formula  space group  method  result
KSnH (potassium tin hydride)  P2₁/m, No. 11  r²SCAN+rVV10  intralayer electron effective mass 0.15 m0; electron DOS mass m_de 0.36 m0; CB effective density of states at 300 K 5.4e+18 per cm³; energy offset of the second conduction band from the first 1.17 eV; hole mass 0.63 m0; in-plane m_h* 2.3 m0
C₅H₅AgClN₃O₃  P2₁2₁2, No. 18  r²SCAN+rVV10  intralayer electron effective mass 3.8 m0; electron DOS mass m_de 9.0 m0; CB effective density of states at 300 K 6.8e+20 per cm³; energy offset of the second conduction band from the first 0.00 eV; hole mass 22 m0; in-plane m_h* 29 m0
MgV₂I₆ (magnesium vanadium iodide)  C2/m, No. 12  r²SCAN+U+rVV10  intralayer electron effective mass 1.7 m0; electron DOS mass m_de 4.3 m0; CB effective density of states at 300 K 2.2e+20 per cm³; energy distance to the next-lowest conduction band with the same spin orientation 0.02 eV; hole mass 4.8 m0; in-plane m_h* 4.5 m0
RhI₂Cl  C2/m, No. 12  r²SCAN+rVV10  intralayer electron effective mass 1.2 m0; electron DOS mass m_de 1.7 m0; CB effective density of states at 300 K 5.8e+19 per cm³; energy offset of the second conduction band from the first 0.18 eV; hole mass 2.2 m0; in-plane m_h* 2.0 m0
C₁₆H₁₀CdN₆S₂  P-1, No. 2  r²SCAN+rVV10  intralayer electron effective mass 7.2 m0; electron DOS mass m_de 8.1 m0; CB effective density of states at 300 K 5.8e+20 per cm³; energy offset of the second conduction band from the first 0.62 eV; hole mass 13 m0; in-plane m_h* 11 m0
Tm₂(C₂O₄)₃·6H₂O  P-1, No. 2  r²SCAN+rVV10  intralayer electron effective mass 11 m0; electron DOS mass m_de 5.3 m0; CB effective density of states at 300 K 3.1e+20 per cm³; energy offset of the second conduction band from the first 0.21 eV; hole mass 12 m0; in-plane m_h* 27 m0
LaSmNI₂Br  C2/m, No. 12  r²SCAN+rVV10  intralayer electron effective mass 1.2 m0; electron DOS mass m_de 1.1 m0; CB effective density of states at 300 K 3.1e+19 per cm³; energy offset of the second conduction band from the first 1.29 eV; hole mass 2.3 m0; in-plane m_h* 1.6 m0
LiV2F10·2H2O  P1  r²SCAN+U+rVV10  intralayer electron effective mass 49 m0; electron DOS mass m_de 23 m0; CB effective density of states at 300 K 2.7e+21 per cm³; energy distance to the next-lowest conduction band with the same spin orientation 0.03 eV; energy distance to the bottom of the conduction band of opposite spin 0.00 eV; hole mass 9.5 m0
AgPdBr4  C2/c  r²SCAN+rVV10  intralayer electron effective mass 2.1 m0; electron DOS mass m_de 7.1 m0; CB effective density of states at 300 K 4.8e+20 per cm³; energy distance to the next-lowest conduction band with the same spin orientation 0.08 eV; hole mass 1.5 m0; in-plane m_h* 1.3 m0
C₆H₅Ag₂BrO₅S  P2₁/c, No. 14  r²SCAN+rVV10  intralayer electron effective mass 7.0 m0; electron DOS mass m_de 8.5 m0; CB effective density of states at 300 K 6.2e+20 per cm³; energy offset of the second conduction band from the first 0.00 eV; hole mass 2.7 m0; in-plane m_h* 1.8 m0
RbTaOI₄  C2, No. 5  r²SCAN+rVV10  intralayer electron effective mass 1.2 m0; electron DOS mass m_de 2.5 m0; CB effective density of states at 300 K 9.6e+19 per cm³; energy offset of the second conduction band from the first 0.74 eV; hole mass 0.95 m0; in-plane m_h* 0.68 m0
CaCo₂Mn₄O₁₂ (calcium cobalt manganese oxide)  C2, No. 5  r²SCAN+U+rVV10  intralayer electron effective mass 1.8 m0; electron DOS mass m_de 3.4 m0; CB effective density of states at 300 K 1.6e+20 per cm³; energy distance to the next-lowest conduction band with the same spin orientation 0.01 eV; energy distance to the bottom of the conduction band of opposite spin 0.52 eV; hole mass 4.7 m0
ZrI₂ (zirconium iodide)  Pmn2₁, No. 31  r²SCAN+rVV10  intralayer electron effective mass 0.71 m0; electron DOS mass m_de 4.5 m0; CB effective density of states at 300 K 2.4e+20 per cm³; energy offset of the second conduction band from the first 0.00 eV; hole mass 0.88 m0; in-plane m_h* 0.90 m0
YBr₄ (yttrium bromide)  C2/m, No. 12  r²SCAN+rVV10  intralayer electron effective mass 2.0 m0; electron DOS mass m_de 4.8 m0; CB effective density of states at 300 K 2.6e+20 per cm³; energy offset of the second conduction band from the first 1.26 eV; hole mass 15 m0; in-plane m_h* 18 m0
CaCd₅Cl₁₂ (calcium cadmium chloride)  C2/m, No. 12  r²SCAN+rVV10  intralayer electron effective mass 0.39 m0; electron DOS mass m_de 0.42 m0; CB effective density of states at 300 K 6.8e+18 per cm³; energy offset of the second conduction band from the first 0.84 eV; hole mass 6.4 m0; in-plane m_h* 7.1 m0
CmBr₄  P-1, No. 2  r²SCAN+rVV10  intralayer electron effective mass 15 m0; electron DOS mass m_de 14 m0; CB effective density of states at 300 K 1.3e+21 per cm³; energy distance to the next-lowest conduction band with the same spin orientation 1.02 eV; hole mass 2.8 m0; in-plane m_h* 2.0 m0
CoOs2F12  P-1  r²SCAN+U+rVV10  intralayer electron effective mass 16 m0; electron DOS mass m_de 18 m0; CB effective density of states at 300 K 1.8e+21 per cm³; energy distance to the next-lowest conduction band with the same spin orientation 0.01 eV; hole mass 17 m0; in-plane m_h* 12 m0
Hg3AsO4  P21/c  r2SCAN  intralayer electron effective mass 0.23 m0; electron DOS mass m_de 0.28 m0; CB effective density of states at 300 K 3.7e+18 per cm³; energy offset of the second conduction band from the first 1.37 eV; hole mass 0.71 m0; in-plane m_h* 1.1 m0
AlOBr  Pca2₁, No. 29  r²SCAN+rVV10  intralayer electron effective mass 0.41 m0; electron DOS mass m_de 0.41 m0; CB effective density of states at 300 K 6.5e+18 per cm³; energy offset of the second conduction band from the first 2.45 eV; hole mass 1.5 m0; in-plane m_h* 1.1 m0
Bi₂MgF₁₂ (bismuth magnesium fluoride)  P-1, No. 2  r²SCAN+rVV10  intralayer electron effective mass 0.99 m0; electron DOS mass m_de 0.95 m0; CB effective density of states at 300 K 2.3e+19 per cm³; energy offset of the second conduction band from the first 0.62 eV; hole mass 13 m0; in-plane m_h* 9.4 m0
Sn4TeSe3  Pm  r²SCAN+rVV10  intralayer electron effective mass 0.22 m0; electron DOS mass m_de 0.62 m0; CB effective density of states at 300 K 1.2e+19 per cm³; energy offset of the second conduction band from the first 0.18 eV; hole mass 0.48 m0; in-plane m_h* 0.33 m0
orthorhombic SiP  -  r²SCAN+rVV10  intralayer electron effective mass 0.42 m0; electron DOS mass m_de 1.3 m0; CB effective density of states at 300 K 3.7e+19 per cm³; energy offset of the second conduction band from the first 0.01 eV; hole mass 1.2 m0; in-plane m_h* 1.7 m0
CoWTeO₆  P2₁2₁2, No. 18  r²SCAN+U+rVV10  intralayer electron effective mass 1.1 m0; electron DOS mass m_de 3.5 m0; CB effective density of states at 300 K 1.6e+20 per cm³; energy distance to the next-lowest conduction band with the same spin orientation 0.00 eV; hole mass 4.3 m0; in-plane m_h* 3.0 m0
KCeBr4  C2/m  r²SCAN+rVV10  intralayer electron effective mass 15 m0; electron DOS mass m_de 15 m0; CB effective density of states at 300 K 1.4e+21 per cm³; energy distance to the next-lowest conduction band with the same spin orientation 0.05 eV; energy distance to the bottom of the conduction band of opposite spin 0.83 eV; m_h* (DOS) 24 m0